r²SCAN gives EuPo (Fm-3m, cubic) a density of states within about 0.4 eV of the Fermi level of 2.630 states/eV per atom, a spin polarisation near the Fermi level of 99.75 % and a largest spin moment on one atom of 6.972 μB.